Simulation summary

Within r2SCAN, Rb2SiS3 (space group C2/m, no. 12) (temperature: 60) is found to have a r2SCAN Boltzmann-transport lattice thermal conductivity κ_l along the best-conducting direction at 60 K of 4.26 W/m·K, an isotopically pure average lattice thermal conductivity at 60 K (r2SCAN, BTE) of 3.30 W/m·K, a proportion of heat-carrying phonon scattering due to four-phonon interactions in an r2SCAN BTE calculation at 60 K of 5.7 %, a Λ at κ_cum/κ_L = 0.5 (r2SCAN phonon BTE, 60 K) of 66.9 nm, a lattice thermal conductivity along the a axis at 60 K from the Boltzmann transport equation with r2SCAN of 2.98 W/m·K and a lattice thermal cond. κ_latt ∥ b (T = 60 K, r2SCAN, Boltzmann eq.) of 4.26 W/m·K.